DFT results

r²SCAN+rVV10 predicts that orthorhombic ruthenium vanadium oxide RuV2O7 in Cmcm, no. 63 has a net moment of 0.0 μB per atom. r2SCAN gives tetragonal chromium manganese hydride Cr2Mn3H5 in I4/mmm, no. 139 a net moment of 0.0 μB per atom. HSE06 predicts that monoclinic copper magnesium vanadium oxide CuMg4V2O10 in C2, no. 5 has a net moment of 0.0 μB per atom. r2SCAN predicts that LiMn2In in F-43m has a net moment of 0.1 μB per atom. r2SCAN predicts that orthorhombic Ta30Ir7Cu3 intermetallic in Pmmm, no. 47 has a net moment of 0.0 μB per atom. r²SCAN+rVV10 predicts that ZrNO4 in P-1 has a net moment of 0.0 μB per atom. r²SCAN+rVV10 gives BiScO2 in Pmmn a net moment of 0.0 μB per atom. r2SCAN gives cubic tantalum monofluoride (TaF) in Pm-3m, no. 221 a net moment of 0.0 μB per atom.